Computed values

Li2YPuS4 [#10]
functional: DFT (r2SCAN)
abs(m_spin) on Pu (SOC): 4.51 μ_B
net spin magnetisation including spin-orbit coupling: 4.84 μB per formula unit

Ti2NbGa [#123]
functional: DFT (r2SCAN)
magnitude of C_Q(Nb): 33.1 MHz
highest-frequency Nb NQR line: 5.51 MHz
zz component of the Ga electric-field-gradient tensor in its principal axis system: 1.07 ×10²¹ V/m²
asymmetry parameter η of the Ga EFG tensor: 0.00
magnitude of C_Q(Ga): 4.41 MHz
highest-frequency Ga NQR line: 2.21 MHz

NbRh2Ir [#123]
functional: DFT (r2SCAN)
enthalpy of formation: -0.61 eV atom⁻¹

Cs3In2Br9 [#194]
functional: r2SCAN + spin-orbit coupling
spin splitting of the valence band: 0.00 meV
valence-band spin-splitting coefficient α: 0.00 eV Å
spin-orbit-induced spin splitting in the conduction band: 0.00 meV
conduction band spin splitting parameter α_c: 0.00 eV Å